Computed values

Formula & Symmetry & Method & Result \\
\hline
Tl$_{4}$AcNp$_{3}$O$_{12}$ & Im-3m, No. 229 & r2SCAN shifted to the HSE06 gap & optical absorption edge at 10 μm⁻¹ (direct transitions only) 3.15 eV; absorption coefficient at 589 nm from direct transitions 0.00 per μm; ideal PCE at 0.5 μm absorber thickness (direct transitions only) 4.9 % \\
Co₄CeB & No. 191 & r2SCAN & d ln μ/d ln V of the magnetic moment μ 1.75; bulk modulus −V(∂P/∂V) 165 GPa \\
GdZn$_{3}$N$_{3}$ & P6$_{3}$/mmc, No. 194 & r2SCAN & avg. Bader charge (Gd) 1.85 e; avg. Bader charge (Zn) 1.01 e; avg. Bader charge (N) -1.63 e \\
CoTcO$_{5}$ & C2/c, No. 15 & r2SCAN+U & magnetic moment per atom 0.0 μB per atom \\
UCu₂K₂Te₄ & No. 12 & r2SCAN+rVV10 & ⟨V$_{Bader}$⟩(K) 22.1 Å3; ⟨V$_{Bader}$⟩(Cu) 15.9 Å3; ⟨V$_{Bader}$⟩(U) 22.3 Å3; ⟨V$_{Bader}$⟩(Te) 42.3 Å3 \\
Ag$_{5}$ZnAl$_{6}$ & Cmmm, No. 65 & r2SCAN & unscreened Drude plasma frequency ħω_p 7.87 eV; smallest eigenvalue of the unscreened plasma frequency tensor 7.72 eV; ħω of the lowest plasmon 14.53 eV; −Re(ε)/Im(ε) at a wavelength of 633 nm 2.1; α$_{s}$ (opaque sample) 16 %; VLT (10 nm film) 27 % \\
La$_{2}$SnSb & Cmcm, No. 63 & r2SCAN+rVV10 & principal EFG component V$_{zz}$ at the Sn site -19.0 ×10²¹ V/m²; EFG asymmetry parameter η at the Sn site 0.04; principal EFG component V$_{zz}$ at the Sb site -3.48 ×10²¹ V/m²; EFG asymmetry parameter η at the Sb site 0.03; abs(C$_{Q}$) for Sb 45.6 MHz; Sb NQR frequency ν$_{NQR}$ (highest line) 13.7 MHz \\
ordered Ba$_{0.8}$Ca$_{0.2}$Se & R-3m, No. 166 & r2SCAN+rVV10 & 11 component of the elastic stiffness tensor in Voigt notation 71.7 GPa; 12 component of the elastic stiffness tensor in Voigt notation 23.8 GPa; 13 component of the elastic stiffness tensor in Voigt notation 31.2 GPa; 33 component of the elastic stiffness tensor in Voigt notation 68.0 GPa; 44 component of the elastic stiffness tensor in Voigt notation 34.2 GPa; 14 component of the elastic stiffness tensor in Voigt notation 10.8 GPa \\
Mn$_{13}$Fe$_{2}$ & P-1, No. 2 & r2SCAN & 44 component of the elastic stiffness tensor in Voigt notation 92.7 GPa; 55 component of the elastic stiffness tensor in Voigt notation 39.8 GPa; 66 component of the elastic stiffness tensor in Voigt notation 86.0 GPa; 14 component of the elastic stiffness tensor in Voigt notation 4.2 GPa; 15 component of the elastic stiffness tensor in Voigt notation 4.7 GPa; 16 component of the elastic stiffness tensor in Voigt notation -13.3 GPa \\
C$_{17}$H$_{16}$O & P2$_{1}$, No. 4 & r2SCAN+rVV10 & ⟨V$_{Bader}$⟩(C) 10.1 Å3; ⟨V$_{Bader}$⟩(H) 6.4 Å3; ⟨V$_{Bader}$⟩(O) 14.0 Å3 \\
Y$_{3}$SnSe$_{2}$ & Immm, No. 71 & r2SCAN+rVV10 & ⟨V$_{Bader}$⟩(Y) 16.5 Å3; ⟨V$_{Bader}$⟩(Sn) 40.0 Å3; ⟨V$_{Bader}$⟩(Se) 32.9 Å3 \\
BaAg2Ga2 & P4/nmm & r2SCAN & formation energy from the elements -0.3 eV per atom \\
Mg$_{2}$Rh$_{3}$In$_{3}$ & Immm, No. 71 & r2SCAN & formation energy from the elements -0.4 eV per atom \\
CsCO$_{3}$ & P2$_{1}$/c, No. 14 & r2SCAN & nearest-neighbour bond length d(C–O) 1.24 Å; nearest-neighbour bond length d(Cs–O) 3.05 Å \\
RuSnSr₄O₈ & No. 123 & r2SCAN & bare plasma frequency ω$_{pl}$ 1.71 eV; Fermi velocity v$_{F}$ (rms) 3.05 ×10⁵ m/s; ρ$_{0λ}$ product 59.1 ×10⁻¹⁶ Ω m²; min. plasma freq. 0.02 eV; largest principal plasma frequency 2.09 eV; product of bulk resistivity and mean free path (ρ$_{0λ}$) along the optimal axis 39.4 ×10⁻¹⁶ Ω m² \\
V8Cr2Mn & C2/m & r2SCAN & principal EFG component V$_{zz}$ at the Cr site -0.49 ×10²¹ V/m²; EFG asymmetry parameter η at the Cr site 0.98; abs(C$_{Q}$) for Cr 1.77 MHz; Cr NQR frequency ν$_{NQR}$ (highest line) 1.01 MHz; principal EFG component V$_{zz}$ at the Mn site 0.37 ×10²¹ V/m²; EFG asymmetry parameter η at the Mn site 0.81 \\